Simulation summary

trigonal Ta<sub>2</sub>N (P-31m, #162), sulfur trapped by the nitrogen vacancy, minimum-energy N site, S bound to 6 Ta, vacancy formation energy included, S precursor H<sub>2</sub>S liberating H<sub>2</sub>, N referenced to the pure element; PBEsol on rescaled r²SCAN geometries (remark: not checked against measurements); dissolution energy neglecting zero-point vibrations: 3.62 eV; ZPE-corrected solution energy (ZPE from r2SCAN): 3.57 eV
fluorinated α-Al<sub>2</sub>O<sub>3</sub>(1-102) (8.2 nm⁻² terminal F, 8.2 nm⁻² bridging F) with adsorbed O<sub>3</sub>, adsorbed as the whole molecule, 0.82 per square nanometre; ωB97M-V//r²SCAN+rVV10 (remark: not checked against measurements; the surface is metastable, as it has a lower form; a bond of the surface opens); electronic adsorption energy ΔE<sub>ads</sub>, exothermic negative: -0.93 eV
Si0.5Ge0.5(100)-(2×1), with one Cl on each dimer atom, surface Si atom (bonded to Si and 2 Ge, and to C of the adsorbate; 2.0 Å below the adsorbate-free surface's top heavy atom) beside reacted AlEt3 (split into C4H10AlCl (with Cl from the slab, with no bond to the surface) and C2H5 (on Si)), coverage 0.82 per nm²; PBEsol ΔSCF on r²SCAN+rVV10 geometries (remark: its lab check passed, but had no case like this; one random arrangement of the alloy; other products may be lower); Si 2p3/2 BE (vs. E<sub>vac</sub> of the adsorbate-free surface, one-point calibration to experiment): 105.36 eV; E<sub>B</sub>(Si 2p3/2) − E<sub>B</sub>(substrate Si 2p3/2): -0.01 eV
(Zn, Hf) co-doped layered hexagonal Al<sub>0.75</sub>Sc<sub>0.25</sub>N with 2.08% Zn and 2.08% Hf on the cation sites, layers held flat, fully relaxed, single Al<sub>34</sub>Sc<sub>12</sub>HfZnN<sub>48</sub> SQS; HSE06 on r²SCAN+rVV10 geometries (remark: not checked against measurements); valence band offset relative to the wurtzite phase (anion-aligned): 1.04 eV; conduction band minimum relative to that of the wurtzite phase, anion-aligned: -0.45 eV